DFT results

Pt3SnY4 [Pmm2] | r²SCAN | spectral width of the indefinite-permittivity range 0.00 eV | mean imaginary dielectric constant ε₂ due to interband transitions at wavelengths of 800 to 2500 nm 26
Ag3Ba2In4Sn [P-4m2] | r²SCAN | spectral width of the indefinite-permittivity range 0.00 eV | mean imaginary dielectric constant ε₂ due to interband transitions at wavelengths of 800 to 2500 nm 34
Bi2LaMg [P4/mmm] | r²SCAN+rVV10 | spectral width of the indefinite-permittivity range 0.00 eV | mean imaginary dielectric constant ε₂ due to interband transitions at wavelengths of 800 to 2500 nm 20
AgGa2Zn [Pmna] | r²SCAN | spectral width of the indefinite-permittivity range 0.00 eV | mean imaginary dielectric constant ε₂ due to interband transitions at wavelengths of 800 to 2500 nm 51
Ag5Al2Sr [Immm] | r²SCAN | spectral width of the indefinite-permittivity range 0.00 eV | mean imaginary dielectric constant ε₂ due to interband transitions at wavelengths of 800 to 2500 nm 38
In2PPd3 [Cmcm] | r²SCAN | spectral width of the indefinite-permittivity range 0.00 eV | mean imaginary dielectric constant ε₂ due to interband transitions at wavelengths of 800 to 2500 nm 30
AlAuNi2 [P4/mmm] | r²SCAN | spectral width of the indefinite-permittivity range 0.00 eV | mean imaginary dielectric constant ε₂ due to interband transitions at wavelengths of 800 to 2500 nm 52
Au6BaSi2 [P4/mmm] | r²SCAN | spectral width of the indefinite-permittivity range 0.00 eV | mean imaginary dielectric constant ε₂ due to interband transitions at wavelengths of 800 to 2500 nm 33
Au2Ca2Zn3 [C2/m] | r²SCAN | spectral width of the indefinite-permittivity range 0.00 eV | mean imaginary dielectric constant ε₂ due to interband transitions at wavelengths of 800 to 2500 nm 47
La2PtGa2 [C2/m] | r²SCAN | spectral width of the indefinite-permittivity range 0.00 eV | mean imaginary dielectric constant ε₂ due to interband transitions at wavelengths of 800 to 2500 nm 39
CaPd2Ga5 [Immm] | r²SCAN | spectral width of the indefinite-permittivity range 0.00 eV | mean imaginary dielectric constant ε₂ due to interband transitions at wavelengths of 800 to 2500 nm 43
GaMn3Ni4 [I4/mmm] | r²SCAN | spectral width of the indefinite-permittivity range 0.00 eV | mean imaginary dielectric constant ε₂ due to interband transitions at wavelengths of 800 to 2500 nm 15
F6LiPd [R-3] | r²SCAN | spectral width of the indefinite-permittivity range 0.00 eV | mean imaginary dielectric constant ε₂ due to interband transitions at wavelengths of 800 to 2500 nm 0.93
Ca2Ga2LaPd4 [C2/m] | r²SCAN | spectral width of the indefinite-permittivity range 0.00 eV | mean imaginary dielectric constant ε₂ due to interband transitions at wavelengths of 800 to 2500 nm 39
Al4Co [Cmmm] | r²SCAN | spectral width of the indefinite-permittivity range 0.00 eV | mean imaginary dielectric constant ε₂ due to interband transitions at wavelengths of 800 to 2500 nm 28
Ga2Hf2Rh [C2/m] | r²SCAN | spectral width of the indefinite-permittivity range 0.00 eV | mean imaginary dielectric constant ε₂ due to interband transitions at wavelengths of 800 to 2500 nm 42